crystal & space group & functional & result \\
\hline
rhombohedral CsYTe$_2$ & #160 & r2SCAN+rVV10 & magnetic moment 0.0 μB/atom \\
orthorhombic ZrGa$_2$ & #65 & r2SCAN+rVV10 & total solar absorptance of a smooth, flat surface 43 %; quasi-static Q$_{LSPR}$ (−ε$_1$/ε$_2$) at 555 nm 0.00; reflectivity at 555 nm 53 %; luminous transmittance in daylight (10 nm film) 19 %; reflectance contrast between polarisations at 555 nm 5 points; second-highest principal plasma energy divided by the highest 0.99 \\
hexagonal Rh$_3$Sn$_2$ & #187 & r²SCAN & ΔE$_f$ -0.3 eV per atom \\
hexagonal ScAl$_3$O$_3$N$_2$ & #186 & r²SCAN & average volume per atom 10 Å3/atom \\
Pt3Sn2Te2 & P-3m1 & r2SCAN+rVV10, from the optical spectrum & plasma frequency of the Drude term 5.19 eV \\
hexagonal Nb$_3$Re$_3$AlSi$_2$ & #189 & PBE & crystallographic density D$_x$ 11.12 g/cm^3; E$_{compound}$ − E$_{competing}$ phases 60 meV atom⁻¹; cohesive energy E$_c$ 6.75 eV per atom; DOS(E$_F$) 0.74 per eV per atom \\
orthorhombic Cu$_2$SiS$_3$ & #44 & HSE06 & magnetic moment 0.0 μB/atom \\
tetragonal SrIrN & #123 & r2SCAN+rVV10 & calculated E$_g$ 0.0 eV \\